Pd2BiTe [Pbcm]
functional: r2SCAN
avg. Bader vol. (Pd): 18.8 Å³
avg. Bader vol. (Bi): 25.3 Å³
avg. Bader vol. (Te): 25.9 Å³

GaNi2Sc3 [P4/mmm, tetragonal]
functional: r2SCAN
avg. Bader vol. (Sc): 11.2 Å³
avg. Bader vol. (Ni): 21.0 Å³
avg. Bader vol. (Ga): 24.2 Å³

Ga4Ir2Sc3 [C2/m, monoclinic]
functional: r2SCAN
avg. Bader vol. (Sc): 10.8 Å³
avg. Bader vol. (Ir): 25.3 Å³
avg. Bader vol. (Ga): 17.5 Å³

Tl2InPaTe4 [P2/m]
functional: r2SCAN+rVV10
avg. Bader vol. (Tl): 32.1 Å³
avg. Bader vol. (In): 23.8 Å³
avg. Bader vol. (Pa): 23.5 Å³
avg. Bader vol. (Te): 40.6 Å³

Pt2Co2O7 [Fd-3m, cubic]
functional: r2SCAN+U
avg. Bader vol. (Co): 9.2 Å³
avg. Bader vol. (Pt): 12.2 Å³
avg. Bader vol. (O): 10.2 Å³

NpTlKCl6 [P-31c, trigonal]
functional: r2SCAN+U
avg. Bader vol. (K): 22.0 Å³
avg. Bader vol. (Tl): 34.1 Å³
avg. Bader vol. (Np): 18.4 Å³
avg. Bader vol. (Cl): 36.2 Å³

Pt2Y3Ge3 [Cmcm, orthorhombic]
functional: r2SCAN
avg. Bader vol. (Y): 15.5 Å³
avg. Bader vol. (Pt): 25.7 Å³
avg. Bader vol. (Ge): 21.8 Å³

CoRbCsI4 [P2_1/m, monoclinic]
functional: r2SCAN+U+rVV10
avg. Bader vol. (Cs): 41.8 Å³
avg. Bader vol. (Rb): 30.0 Å³
avg. Bader vol. (Co): 15.1 Å³
avg. Bader vol. (I): 54.1 Å³